Simulation summary

According to r²SCAN+U, Li5Fe2Si2O9 (space group C2/m) has a net magnetic moment μ of 0.0 μB/atom.

At the DFT (r2SCAN) level, La2CuAu2Al5 (space group Ibam) shows a net magnetic moment μ of 0.0 μB/atom.

According to DFT (r2SCAN), OsLaRa2O6 (space group P63mc) has a net magnetic moment μ of 0.0 μB/atom.

At the r²SCAN+D4 level, Cl2·2H2O (space group Cm) shows a net magnetic moment μ of 0.0 μB/atom.

At the DFT (r2SCAN) level, ZnNa2F4 (space group Fd-3m) shows a net magnetic moment μ of 0.0 μB/atom.

At the r²SCAN+U level, CoSiO3 (space group R-3) shows a net magnetic moment μ of 0.0 μB/atom.

According to r²SCAN+U, Tl4Ti3F13 (space group I-4m2) (remark: the magnetic order is undecided) has a net magnetic moment μ of 0.1 μB/atom.

According to DFT (r2SCAN), RhCs3F6 (space group C2/m) has a net magnetic moment μ of 0.0 μB/atom.

At the DFT (r2SCAN) level, PtY2 (space group Pnma) shows a net magnetic moment μ of 0.0 μB/atom.

According to DFT (r2SCAN), Ru2SrGe2 (space group Fddd) has a net magnetic moment μ of 0.0 μB/atom.

At the vdW-DF-cx level, PbBa2I6 (space group P-3) shows a net magnetic moment μ of 0.0 μB/atom.

At the r²SCAN+rVV10 level, DyLiSe2 (space group R-3m) (remark: 4f moments left out) shows a net magnetic moment μ of 0.0 μB/atom.

At the HSEsol level, LiRb2As7 (space group R3) shows a net magnetic moment μ of 0.0 μB/atom.

According to DFT (r2SCAN), SrLaNi4Pt6 (space group P6/mmm) has a net magnetic moment μ of 0.0 μB/atom.

At the DFT (r2SCAN) level, IrRhCo6 (space group Fm-3m) shows a net magnetic moment μ of 1.7 μB/atom.

At the DFT (r2SCAN) level, V2H (space group P42/mmc) shows a net magnetic moment μ of 0.3 μB/atom.

According to HSEsol, AuTlBr3 (space group I4/mmm) has a net magnetic moment μ of 0.0 μB/atom.

At the DFT (r2SCAN) level, Rh3AgZn4 (space group Im-3m) shows a net magnetic moment μ of 0.0 μB/atom.

According to PBE0, BaC2O4 (space group I4/mcm) has a net magnetic moment μ of 0.0 μB/atom.

According to DFT (r2SCAN), NiSc (space group Pnma) has a net magnetic moment μ of 0.0 μB/atom.

According to DFT (r2SCAN), LuLaS3 (space group Cmcm) has a net magnetic moment μ of 0.0 μB/atom.

According to DFT-PBE, TiMnNaI7 (space group R3) has a net magnetic moment μ of 0.0 μB/atom.

At the DFT-PBE level, AlPtCu2 (space group F-43m) shows a net magnetic moment μ of 0.0 μB/atom.

At the DFT-PBE level, IrAuF7 (space group C2/c) shows a net magnetic moment μ of 0.0 μB/atom.